Computed values

With DFT (r2SCAN), we obtain for monoclinic MgF2·5H2O in C2/c an electronic permittivity by r2SCAN of 1.96.
Calculations on tetragonal SrGdVO4 in I4mm with DFT (r2SCAN) yield a volume of 12.8 Å³ per atom.
Calculations on tetragonal NaBrF4 in I4/mcm with hybrid DFT (HSE06) yield a computed band gap of 4.85 eV.
Calculations on anti-Ruddlesden-Popper Ba4Sb2O in I4/mmm with hybrid DFT (HSE06) yield a magnetic moment of 0.00 μB per atom.
With DFT (r2SCAN), we obtain for tetragonal CoNi4Ga6 in P4/mmm a volume of 12.7 Å³ per atom.
With hybrid DFT (HSE06), we obtain for SiO2 in P63/mmc a computed band gap of 7.30 eV. In experiments on SiO2 (phase not stated), the band gap is 9.0 eV (300 K).
With DFT (r2SCAN), we obtain for orthorhombic Ba2BeAs2 in Cmce a magnetic moment of 0.00 μB per atom.
With DFT (r2SCAN), we obtain for trigonal MgAl2Ge2 in P-3m1 a shear modulus of 39.9 GPa and a Young's modulus of 100 GPa.